Calculated properties

With GFN1-xTB (tight binding), we obtain for ordered Ga0.75Al0.25N (space group Pm, no. 6) ((001) biaxial strain, ε = -1%) a V/N of 12.6 Å³/atom.